## monoclinic hafnium oxide
RPBE results
remark: doubtful: it includes the strain energy of another functional's geometry
formation energy per atom: -3.35 eV per atom
observed: formation enthalpy = -1144.7 kJ/mol, or -3.9547 eV/atom (monoclinic, 298 K)